[r2SCAN ΔSCF on r2SCAN+rVV10 geometries] bare alpha-Al2O3 (0001), surface Al atom (bonded to 3 O, and to F of the adsorbate; 0.2 Å above the adsorbate-free surface's top heavy atom) beside intact adsorbed CF4, adsorbed at an areal density of 0.73/nm² (remark: its lab check passed, but had no case like this): E_B(Al 2p3/2) − E_B(substrate Al 2p3/2) = 0.40 eV, initial-state component of the Al 2p3/2 binding energy shift with respect to the substrate line = -0.10 eV, final-state contribution to the Al 2p3/2 core-level shift relative to the substrate peak = 0.50 eV